{"compound": "InScAl2N4", "space_group": "P3m1", "system": "+2% equibiaxial strain in (10-10)", "method": "r2SCAN", "CBM effective mass [m₀]": 0.29}